Computed values

* ordered Ba₀.₅Ca₀.₅F₂ (I4₁/amd): hybrid DFT (HSE06) theoretical density 4.210 g/cm^3, mean nearest-neighbour distance 2.472 Å, length of lattice vector a 5.894 Å, unit cell dimension c 11.51 Å, average nearest-neighbor distance at the 8-coordinate Ba site 2.631 Å
* Al₅In₂As₆Sb (R3m): sX-LDA (remark: doubtful: the gap is so narrow that the bands may be crossed or inverted) computed minimum direct energy gap 0.026 eV